interstitial F in a heterostructure of monoclinic HfO2(010) between TiN(001) electrodes, 9.2 Å from the electrode's outer plane at interface 1, in the monoclinic HfO2, 9.4×10¹³ per cm² by LAK (remark: one site in one model; the defect moves or rebonds away from this site) => charge state at the electrode Fermi level -1 e, Bader charge transfer from defect to electrode, in electrons gained by the electrode -0.47, QTAIM atomic charge of F -0.81 e
N-for-O substitution in the W(110)/a-HfO2/W(110) stack (excess O: 6.2 nm⁻²), 9.4 Å from the electrode's outer plane at interface 1, in the amorphous HfO2, at a site bonded to 4 Hf, 8.8×10¹³ per cm² by LAK (remark: one site in one model) => charge state at the electrode Fermi level -1 e, Bader charge transfer from defect to electrode, in electrons gained by the electrode -0.40, QTAIM atomic charge of N -1.81 e
single missing O atom in a stack of amorphous Al2O3 between two TiN(001) electrodes with 5.2 further O atoms per nm², 7.6 Å from the electrode's outer plane at interface 1, in the amorphous Al2O3, at a site bonded to 3 Al, 8.6×10¹³ per cm² by r2SCAN (remark: one site in one model; includes another atom's leaving its site) => charge state at the electrode Fermi level 2 e, Bader charge transfer from defect to electrode, in electrons gained by the electrode 0.79, nearest Al-Al distance spanning the vacancy 5.32 Å
single missing O atom in a stack of amorphous ZrO2 between two TiN(001) electrodes with 5.2 further O atoms per nm², 7.3 Å from the electrode's outer plane at interface 2, in the amorphous ZrO2, at a site bonded to 3 Zr, 8.6×10¹³ per cm² by HSE06 (remark: one site in one model; the defect moves or rebonds away from this site; includes another atom's leaving its site; only metastable here) => charge state at the electrode Fermi level 2 e, Bader charge transfer from defect to electrode, in electrons gained by the electrode 0.73, nearest Zr-Zr distance spanning the vacancy 3.80 Å
Ti3AlC(001)/a-HfO2/Ti3AlC(001) stack with an interstitial O, 9.1 Å from the electrode's outer plane at interface 1, in the amorphous HfO2, 7.2×10¹³ per cm² by r2SCAN (remark: one site in one model; the oxide holds a little charge at the Fermi level) => charge state at the electrode Fermi level -2 e
V_O in a monoclinic-HfO2(010) stack between Mo(110) electrodes, 8.7 Å from the electrode's outer plane at interface 1, in the monoclinic HfO2, at a site bonded to 3 Hf, 9.4×10¹³ per cm² by r2SCAN (remark: one site in one model) => charge state at the electrode Fermi level 0.00 e, Bader charge transfer from defect to electrode, in electrons gained by the electrode 0.01, nearest Hf-Hf distance spanning the vacancy 3.28 Å
H_i defect in an MIM stack, Mo(110)/a-Al2O3/Mo(110), 5.9 Å from the electrode's outer plane at interface 1, in the amorphous Al2O3, 8.9×10¹³ per cm² by LAK (remark: one site in one model) => charge state at the electrode Fermi level 1 e, Bader charge transfer from defect to electrode, in electrons gained by the electrode 0.30, QTAIM atomic charge of H 0.59 e